First-principles data

tetragonal Ca₂PdH₄ [I4/mmm, no. 139]; LAK; formation energy -0.6 eV per atom
tetragonal BiOCl [P4/nmm]; rev-vdW-DF2; formation energy -1.5 eV per atom; vs expt.: formation enthalpy = -87.7 kcal/mol (298 K)